Simulation summary

According to MACE-MPA-0+D3(BJ) (machine-learned potential), MgZnTe₂ in P3m1 has a lowest zone-center optical phonon frequency (negative if imaginary) of 36.82 cm⁻¹.

At the LDA level, Tl₃BiCl₆ in Fm-3m shows a lowest zone-center optical phonon frequency (negative if imaginary) of -80.49 cm⁻¹.